1. CdAg2SiSSe3 in Cm: PBEsol formation energy per atom -0.4 eV atom⁻¹